Computed values

the aqueous oxidation of the Ge-Si bond of Ge(SiH3)(OH)F-SiH3 (a cluster model of SiGe) by HO2⁻, 3 further explicit waters, etchant at 1 mol/L, multistep oxidation by ωB97M-V/SMD//B3LYP-D4 (remark: this method missed its lab check; the change with temperature is unreliable; ωB97M-V's barriers for Ge and SiGe are far above those from measured etch rates) -> Gibbs energy barrier at 80 °C (largest rise from the reactants or any minimum reached first, even off the path) 54.2 kJ/mol, log10 of the Eyring rate per bond in s⁻¹ (80 °C, 1 mol/L of etchant) 4.8
H3PO4-induced splitting of Si(GeH3)3-OH (SiGe model cluster) at its Si–O bond under aqueous conditions, direct mechanism with no adduct intermediate, 3 additional explicit waters, etchant concentration 1 mol/L by ωB97M-V/SMD//B3LYP-D4 (remark: this method missed its lab check; the change with temperature is unreliable) -> Gibbs energy barrier at 80 °C (largest rise from the reactants or any minimum reached first) 79.6 kJ/mol, log10 of the Eyring rate per bond in s⁻¹ (80 °C, 1 mol/L of etchant) 1.1, Gibbs energy barrier at 160 °C (largest rise from the reactants or any minimum reached first) 96.6 kJ/mol, log10 of the Eyring rate per bond in s⁻¹ (160 °C, 1 mol/L of etchant) 1.3
wet chemical oxidation of the Si-Ge bond in SiGe (cluster model Si(GeH3)3-GeH3) by ClO⁻ in water, +3 explicit H2O, 1 M etchant, 1-step oxidation by ωB97M-V/SMD//B3LYP-D4 (remark: this method missed its lab check; the change with temperature is unreliable; only the oxidant's O transfer was searched, and its Cl transfer may be much faster; ωB97M-V's barriers for Ge and SiGe are far above those from measured etch rates) -> Gibbs energy barrier at 80 °C (largest rise from the reactants or any minimum reached first) 85.3 kJ/mol, log10 of the Eyring rate per bond in s⁻¹ (80 °C, 1 mol/L of etchant) 0.2
SiF3-OAl(OH)3⁻ Si-O bond cleaved by H3PO4 in water (cluster model of Al silicate), 3 additional explicit water molecules, 1 M etchant, associative mechanism by ωB97M-V/SMD//B3LYP-D4 (remark: this method missed its lab check; the change with temperature is unreliable; the metal has fewer neighbors than in many solids, so may react far more easily than its film; the metal may hold too few waters; forms with a further bridge, which can be much lower, were left out) -> Gibbs energy barrier at 80 °C (largest rise from the reactants or any minimum reached first) 41.8 kJ/mol, log10 of the Eyring rate per bond in s⁻¹ (80 °C, 1 mol/L of etchant) 6.7, Gibbs energy barrier at 160 °C (largest rise from the reactants or any minimum reached first) 62.3 kJ/mol, log10 of the Eyring rate per bond in s⁻¹ (160 °C, 1 mol/L of etchant) 5.4
H3PO4-induced splitting of the Si–N bond in a water-solvated silicon nitride cluster (Si(OH)3-NHSiH3), with 1 more explicit water and 1 M etchant, adduct-forming associative path by ωB97M-V/SMD//B3LYP-D4 (remark: this method missed its lab check; the change with temperature is unreliable; ωB97M-V's Si-N barriers are far below those from measured etch rates) -> Gibbs energy barrier at 80 °C (largest rise from the reactants or any minimum reached first) 45.4 kJ/mol, log10 of the Eyring rate per bond in s⁻¹ (80 °C, 1 mol/L of etchant) 6.2, Gibbs energy barrier at 160 °C (largest rise from the reactants or any minimum reached first) 61.7 kJ/mol, log10 of the Eyring rate per bond in s⁻¹ (160 °C, 1 mol/L of etchant) 5.5
hydrolytic Si–O scission aided by H3PO4(aq) in the Si(CH3)2(OH)-OH cluster representing a low-k SiCOH dielectric, direct mechanism with no adduct intermediate, 3 additional explicit waters, etchant concentration 1 mol/L by ωB97M-V/SMD//B3LYP-D4 (remark: this method missed its lab check; the change with temperature is unreliable) -> Gibbs energy barrier at 80 °C (largest rise from the reactants or any minimum reached first) 93.5 kJ/mol, log10 of the Eyring rate per bond in s⁻¹ (80 °C, 1 mol/L of etchant) -1.0, Gibbs energy barrier at 160 °C (largest rise from the reactants or any minimum reached first) 108.2 kJ/mol, log10 of the Eyring rate per bond in s⁻¹ (160 °C, 1 mol/L of etchant) -0.1
HF-induced splitting of Hf(OH)3-OHf(OH)3 (HfO2 model cluster) at its Hf–O bond under aqueous conditions, 1 extra explicit water, etchant concentration 1 mol dm⁻³, route on which the metal binds the new group first by ωB97M-V/SMD//B3LYP-D4 (remark: this method missed its lab check; the change with temperature is unreliable; the metal has fewer neighbors than in many solids, so may react far more easily than its film; the metal may hold too few waters; ωB97M-V's barriers on metals are below measured ones; forms with a further bridge, which can be much lower, were left out) -> Gibbs energy barrier at 80 °C (largest rise from the reactants or any minimum reached first) 69.3 kJ/mol, log10 of the Eyring rate per bond in s⁻¹ (80 °C, 1 mol/L of etchant) 2.6
the aqueous cleavage of the Si-O bond of Si(OH)2F-OSiH3 (a cluster model of SiO2) by HF2⁻, 6 further explicit waters, etchant at 1 mol/L, associative path by ωB97M-V/SMD//B3LYP-D4 (remark: this method missed its lab check; the change with temperature is unreliable) -> Gibbs energy barrier at 80 °C (largest rise from the reactants or any minimum reached first) 48.4 kJ/mol, log10 of the Eyring rate per bond in s⁻¹ (80 °C, 1 mol/L of etchant) 5.7